Calculated properties

orthorhombic NbZrB2 (space group Amm2, #38) by r2SCAN -> density 6.858 g/cm³, mean distance to the nearest neighbour 2.160 Å, lattice constant a 3.184 Å, lattice constant b 3.408 Å, lattice constant c 9.182 Å, mean distance from the Zr site to its 7 nearest neighbours 2.548 Å